DFT-r2SCAN run on Sc8PdAu2 [C2/m] finished: elastic constant (C46) = 0.6 GPa